Calculated properties

tetragonal LiAlTe2 in #122
functional: hybrid DFT (HSE06)
calculated least direct gap: 3.13 eV
calculated band gap with spin-orbit coupling: 2.89 eV

tetragonal NbV3O10 in #115
functional: hybrid DFT (HSE06)
calculated least direct gap: 2.61 eV